Calculated properties

Q: What does PBEsol on HSE06 geometries give for a Hf–O defect pair (Hf_{Al}–O_{N}) in AlN (charge -1, spin 1/2, about Cs symmetry, nucleus: Al with 3 N at 1.94 to 1.96 Å, 2.7 Å from the atom with the most spin) (remark: the isotropic part lacks core polarization)?
A: The isotropic ²⁷Al hyperfine coupling a is -51.2 MHz and the axial ²⁷Al hyperfine coupling b (A∥ = a + 2b) is -4.78 MHz.